Computed values

Formula  Space group  Case  Theory  Result  observed
BeCaSiO4  Cc  -  DFT-PBE  density 2.96 g/cm³; cohesive energy 6.16 eV/atom  -
antifluorite dilithium oxide  -  -  DFT (r2SCAN)  density 2.08 g/cm³; cohesive energy 3.98 eV/atom  density 2 g/cm³ (293 K), cohesive energy 4.16 eV per atom
Ni3FeTmB4  Pmm2  -  DFT-PBE  density 8.36 g/cm³; energy above competing phases 42 meV/atom; states at Fermi level 0.43 per eV per atom  -
CoSbS3  Pnma  -  r²SCAN+rVV10  density 5.00 g/cm³; energy above competing phases 27 meV/atom; cohesive energy 3.81 eV/atom  -
VTaCN  R3m  -  DFT (r2SCAN)  density 10.72 g/cm³; cohesive energy 7.14 eV/atom; states at Fermi level 0.426 per eV per atom  -
KPb2O4  P2/m  -  DFT (r2SCAN)  density 6.51 g/cm³; cohesive energy 3.68 eV/atom; states at Fermi level 0.29 per eV per atom  -
Sb2C6AsF9  Pm  -  r²SCAN+rVV10  density 3.73 g/cm³; energy above competing phases 33 meV/atom; cohesive energy 5.09 eV/atom  -
LaPtBN  P4/nmm  -  DFT (r2SCAN)  density 10.29 g/cm³; energy above competing phases 78 meV/atom; cohesive energy 6.40 eV/atom; states at Fermi level 0.29 per eV per atom  -
Ti3Na2Cl8  R3m  -  r²SCAN+rVV10  density 2.83 g/cm³  -
WO3  Fd-3m  -  DFT (r2SCAN)  density 5.73 g/cm³; energy above competing phases 50 meV/atom; cohesive energy 6.39 eV/atom  WO3 (P21/c): cohesive energy 2439.8 kJ/mol (standard enthalpy of atomisation at 298 K); WO3 (γ, monoclinic, distorted ReO3 type, P21/c): density 7.21 g/cm³ (295 K)
SnAl2Te4  C2/c  -  r²SCAN+rVV10  density 5.07 g/cm³; energy above competing phases 37 meV/atom; cohesive energy 3.42 eV/atom  -
IrTeBr  P3m1  -  r²SCAN+D4  density 8.55 g/cm³; energy above competing phases 38 meV/atom  -
CaSn  Cmcm  -  DFT (r2SCAN)  density 4.35 g/cm³; energy above competing phases -44 meV/atom; cohesive energy 3.42 eV/atom; states at Fermi level 0.41 per eV per atom  -
YTlI4  P2/c  -  DFT (r2SCAN)  density 4.75 g/cm³; energy above competing phases 37 meV/atom; cohesive energy 3.19 eV/atom  -
Cu2HfTe3  C2/m  -  r²SCAN+rVV10  density 7.70 g/cm³; energy above competing phases 87 meV/atom; cohesive energy 4.20 eV/atom; states at Fermi level 0.06 per eV per atom  -
PtGeS  Pca21  -  DFT (r2SCAN)  density 9.70 g/cm³; energy above competing phases -215 meV/atom; cohesive energy 4.85 eV/atom  -
Y2ReOs3  P63/mmc  -  DFT-PBE  density 14.17 g/cm³; cohesive energy 7.19 eV/atom; states at Fermi level 1.09 per eV per atom  -
Be2ScAlTe5  P3m1  -  r²SCAN+rVV10  density 4.98 g/cm³; energy above competing phases 76 meV/atom; cohesive energy 3.82 eV/atom  -
CrSi2-type Al2W  P6_222  -  DFT-PBE  density 8.51 g/cm³; energy above competing phases 129 meV/atom; cohesive energy 5.11 eV/atom; states at Fermi level 0.79 per eV per atom  -
InK3Br4  Fmm2  -  r²SCAN+rVV10  density 3.28 g/cm³; cohesive energy 3.07 eV/atom  -
Li2RbSb  Fm-3m  -  DFT (r2SCAN)  density 3.61 g/cm³; cohesive energy 2.15 eV/atom  -
AlFeKH6  F-43m  spin polarisation off  DFT-PBE  density 2.43 g/cm³; cohesive energy 2.38 eV/atom; states at Fermi level 0.56 per eV per atom  -
Pt2W3Ta11Se2  P4mm  -  r²SCAN+rVV10  density 16.27 g/cm³; energy above competing phases 74 meV/atom; cohesive energy 7.81 eV/atom; states at Fermi level 0.59 per eV per atom  -
ZrThN2  R-3m  -  DFT (r2SCAN)  density 10.18 g/cm³; cohesive energy 7.10 eV/atom; states at Fermi level 0.31 per eV per atom  -